r2SCAN+rVV10 predicts that wurtzite AlN co-doped with Ti on 4.17% of cation sites and C on 4.17% of anion sites (stress-free, one quasi-random Al46Ti2C2N46 cell, single domain) (remark: not checked against measurements) has an e33 of 1.56 C/m², an e31 of -0.58 C/m², an e15 of -0.27 C/m² and an e31,f piezoelectric coefficient of a substrate-clamped film of -1.05 C/m². r2SCAN+rVV10 predicts that Sc-substituted polar orthorhombic ZrO2 with Sc on 18.8% of cation sites and 4.69% of the O sites vacant to compensate it (stress-free, one quasi-random Zr26Sc6O61 cell, single domain, axis 1 the long one and 3 along the polarization as counted from fluorite) (remark: not checked against measurements; a more distorted form of the stress-free polar phase is lower; functionals disagree widely) has an e33 of -0.27 C/m². r2SCAN+rVV10 gives Be and Ti co-doped wurtzite AlN (12.5% and 12.5% of cation sites, respectively) (stress-free, one quasi-random Al36Be6Ti6N48 cell, single domain) (remark: not checked against measurements) an e33 of 2.16 C/m², an e31 of -0.57 C/m², an e15 of -0.18 C/m² and an e31,f piezoelectric coefficient of a substrate-clamped film of -1.50 C/m². LDA gives wurtzite ZnO with Na on 4.17% of the cation sites and Ga on 4.17% of the cation sites (stress-free, one quasi-random Zn44Na2Ga2O48 cell, single domain) (remark: not checked against measurements) an e33 of 1.29 C/m², an e31 of -0.66 C/m², an e15 of -0.51 C/m² and an e31,f piezoelectric coefficient of a substrate-clamped film of -1.33 C/m². r²SCAN gives Sr-substituted polar orthorhombic Hf0.5Zr0.5O2 with Sr on 3.12% of cation sites and 1.56% of the O sites vacant to compensate it ((001) film at -2% biaxial strain, one quasi-random Zr16Hf15SrO63 cell, single domain, axis 1 the long one and 3 along the polarization as counted from fluorite) (remark: not checked against measurements) an e33 of -0.74 C/m², an e31 of -0.85 C/m², an e32 of -1.75 C/m², an e15 of -0.07 C/m² and an e24 of 0.73 C/m². r2SCAN+rVV10 gives wurtzite AlN co-doped with Hf on 4.17% of cation sites and C on 4.17% of anion sites (stress-free, one quasi-random Al46Hf2C2N46 cell, single domain) (remark: not checked against measurements) an e33 of 1.96 C/m², an e31 of -0.68 C/m², an e15 of -0.28 C/m² and an e31,f piezoelectric coefficient of a substrate-clamped film of -1.29 C/m². PBEsol gives Pca2₁ HfO2 with 6.25% La on cation sites and 3.12% F on anion sites (stress-free, one quasi-random Hf30La2O62F2 cell, single domain, axis 1 the long one and 3 along the polarization as counted from fluorite) (remark: not checked against measurements) an e33 of -1.36 C/m², an e31 of -1.63 C/m², an e32 of -1.26 C/m², an e15 of -0.25 C/m² and an e24 of 0.72 C/m². r2SCAN+rVV10 predicts that polar orthorhombic (Pca21) ZrO2 with Nd on 6.25% of the cation sites and compensating vacancies on 1.56% of the O sites (stress-free, one quasi-random Zr30Nd2O63 cell, single domain, axis 1 the long one and 3 along the polarization as counted from fluorite) (remark: not checked against measurements) has an e33 of -1.73 C/m², an e31 of -1.54 C/m², an e32 of -1.93 C/m², an e15 of -0.24 C/m² and an e24 of 0.70 C/m².